Simulation summary

## NaCl (space group Fm-3m), in tension along [111], other stresses relaxed
HSE06 on r2SCAN geometries results
remark: past the first instability in r2SCAN; on a coarse k-mesh that may miss the band edges
band gap (at r2SCAN's highest stress): 3.21 eV